Simulation summary

Mg2PbS3 (P-3m1), under biaxial strain of +2% in the (0001) plane
functional: DFT (PBEsol)
lowest zone-center optical phonon frequency (negative if imaginary): 70.21 cm⁻¹
mean phonon thermal conductivity κ_ph at a temperature of 300 K: 2.003 W m-1 K-1
phonon thermal conductivity κ_ph in the plane normal to c at 300 K: 2.084 W m-1 K-1
κ_ph ∥ c at 300 K: 1.840 W m-1 K-1
mean phonon thermal conductivity κ_ph at 300 K, excluding phonon-isotope scattering: 2.014 W m-1 K-1